DFT results

Within PBE, mitrofanovite Pt$_{3}$Te$_{4}$ [R$\bar{3}$m] is found to have an E$_{f}$ of -0.4 eV per atom.
tetragonal CsCoH$_{8}$ [I$\bar{4}$m2] was studied in r2SCAN, where its E$_{f}$ equals 0.0 eV per atom.
Within r2SCAN, monoclinic Rb$_{3}$Y$_{2}$Ta$_{3}$O$_{12}$ [Cm] is found to have an E$_{f}$ of -3.1 eV per atom.
triclinic Lu$_{5}$Cr$_{3}$O$_{12}$ [P1] was studied in r2SCAN+U, where its E$_{f}$ equals -3.3 eV per atom.
Within r2SCAN, MgAl2GeO6 [R3] is found to have an E$_{f}$ of -2.8 eV per atom.
In the lab, ZrTiO4 (Pbcn) shows a formation enthalpy of -2024.1 kJ/mol, or -3.4964 eV/atom (298 K). tetragonal ZrTiO$_{4}$ [I$\bar{4}$2m] (no spin) was studied in r2SCAN, where its E$_{f}$ equals -3.4 eV per atom.
rhombohedral La$_{4}$Cu$_{3}$MoO$_{12}$ [R3m] was studied in r2SCAN, where its E$_{f}$ equals -2.5 eV per atom.
tetragonal Mg$_{5}$N$_{2}$TeF$_{2}$ [I4/mmm] was studied in r2SCAN+rVV10, where its E$_{f}$ equals -1.7 eV per atom.